DFT results

Task: estimate the r2SCAN+SOC result for the (11-20) MoNbW₄ surface [#156] (6.7 Å film) (remark: doubtful: it includes the strain energy of another functional's geometry).
Answer: surface energy 3.38 J/m2

Q: What does PBEsol give for the Gd_Ba defect in BaBr₅CsLi₂ [#123] (1 in 4) (remark: doubtful)?
A: The total magnetization of the cell is 6.951 Bohr magnetons and the largest local spin magnetic moment μ_spin is 6.677 Bohr magnetons.